PBEsol predicts that a neutral Si vacancy in TiSiO4 in Cmmm (24-atom cell) (remark: doubtful: the moment doesn't fit the electron count, so bands are partly filled on this k-mesh) has a net spin moment of the cell of 3.875 μB and a largest spin moment on one atom of 0.779 μB.
vdW-DF-cx gives the Al_Si defect in YScSi2O7 in C2 (on 1 of 6 sublattice sites) a net spin moment of the cell of 1 μB and a largest spin moment on one atom of 0.478 μB.
RPBE gives In substituting for Sn (site 2 of 3) in SnSiC2 in P3m1 (1 in 9) (remark: doubtful) a net spin moment of the cell of 0.250 μB and a largest spin moment on one atom of 0.040 μB.
LDA gives the neutral V_S defect (site 2 of 2) in GeSSe in P3m1 (periodic cell with 24 atoms) a net spin moment of the cell of 0.000 μB and a largest spin moment on one atom of 0.000 μB.
vdW-DF predicts that the Ge_Al defect in In2AlGaSSe3 in P3m1 (on 1 of 4 sublattice sites) (remark: doubtful: the moment doesn't fit the electron count, so bands are partly filled on this k-mesh) has a net spin moment of the cell of 0.556 μB and a largest spin moment on one atom of 0.150 μB.
revPBE+D3(BJ) predicts that a neutral In vacancy (site 2 of 5) in In5GaN6 in P3m1 (36-atom cell) has a net spin moment of the cell of 3.005 μB and a largest spin moment on one atom of 0.510 μB.
revPBE gives the neutral V_Cd defect in CdZnTe2 in P-4m2 (periodic cell with 32 atoms) (remark: doubtful: the moment doesn't fit the electron count, so bands are partly filled on this k-mesh) a net spin moment of the cell of 0.854 μB and a largest spin moment on one atom of 0.119 μB.
PBE gives the neutral V_In defect in InGaN2 in P3m1 ((0001) biaxial strain ε = -1% (indexed on the ordered crystal's axes), 36 atoms per cell) a net spin moment of the cell of 3.001 μB and a largest spin moment on one atom of 0.491 μB.
PBE gives the Ga_Pb defect in vacancy-ordered double perovskite Cs2PbCl6 (on 1 of 4 sublattice sites) a net spin moment of the cell of 0.999 μB and a largest spin moment on one atom of 0.115 μB.
PBE predicts that the neutral V_O defect (site 5 of 8) in HfZrTi2O8 in Pmm2 (periodic cell with 24 atoms) (remark: doubtful: the moment doesn't fit the electron count, so bands are partly filled on this k-mesh) has a net spin moment of the cell of 0.750 μB and a largest spin moment on one atom of 0.058 μB.
PBEsol+D3(BJ) gives the Cu_Hg defect (next to 4 Br) in HgBrI in P-4m2 (on 1 of 8 sublattice sites) (remark: doubtful: the moment doesn't fit the electron count, so bands are partly filled on this k-mesh) a net spin moment of the cell of 0.728 μB and a largest spin moment on one atom of 0.277 μB.
LDA gives the neutral V_In defect (site 3 of 4) in In4GaAlN6 in P3m1 (periodic cell with 36 atoms) (remark: doubtful: the moment doesn't fit the electron count, so bands are partly filled on this k-mesh) a net spin moment of the cell of 2.75 μB and a largest spin moment on one atom of 0.439 μB.
PBEsol+D3(BJ) predicts that the I_Te defect in antifluorite K2Te (on 1 of 8 sublattice sites) (remark: doubtful) has a net spin moment of the cell of 0.245 μB and a largest spin moment on one atom of 0.003 μB.
AM05 predicts that Nb substituting for Zr in cubic CaZrO3 in Pm-3m (25% Nb) (remark: doubtful) has a net spin moment of the cell of 0.125 μB and a largest spin moment on one atom of 0.030 μB.
PBE gives the neutral V_P defect (next to 2 Al and 2 In) in Al3InP2Sb2 in P1 (periodic cell with 32 atoms) (remark: doubtful) a net spin moment of the cell of 0.319 μB and a largest spin moment on one atom of 0.021 μB.
RPBE gives the Cl_Se defect in SnSiS2Se2 in C2 (25% Cl substitution) a net spin moment of the cell of 0.998 μB and a largest spin moment on one atom of 0.189 μB.
PBEsol predicts that the La_Ba defect in cotunnite-type BaH2 (on 1 of 8 sublattice sites) (remark: doubtful) has a net spin moment of the cell of 0.386 μB and a largest spin moment on one atom of 0.020 μB.
PBE predicts that the neutral V_Al defect (site 5 of 5) in In2Al5P6As in Cm (periodic cell with 42 atoms) (remark: doubtful: the moment doesn't fit the electron count, so bands are partly filled on this k-mesh) has a net spin moment of the cell of 0.851 μB and a largest spin moment on one atom of 0.042 μB.
r2SCAN gives P substituting for O (site 3 of 5) in coesite (SiO2) in C2/c (1 in 16) a net spin moment of the cell of 1 μB and a largest spin moment on one atom of 0.406 μB.
PBE gives the Co_Fe defect in monoclinic FePO4 (on 1 of 4 sublattice sites) a net spin moment of the cell of 19 μB and a largest spin moment on one atom of 4.172 μB.
RPBE gives the Al_Ti defect in TiGeO4 in Pnc2 (on 1 of 4 sublattice sites) a net spin moment of the cell of 0.999 μB and a largest spin moment on one atom of 0.128 μB.
WC predicts that the neutral N_i defect in YScIn2N4 in Pmmm (periodic cell with 32 atoms) has a net spin moment of the cell of 1 μB and a largest spin moment on one atom of 0.286 μB.
vdW-DF-cx predicts that a neutral Y vacancy (site 1 of 3) in Y3GaAlN5 in Cm (30-atom cell) (remark: doubtful: the moment doesn't fit the electron count, so bands are partly filled on this k-mesh) has a net spin moment of the cell of 1.632 μB and a largest spin moment on one atom of 0.215 μB.
r²SCAN0 predicts that a neutral Al interstitial in Al5BP6 in Cm (36-atom cell) (remark: doubtful) has a net spin moment of the cell of 0.000 μB and a largest spin moment on one atom of 0.000 μB.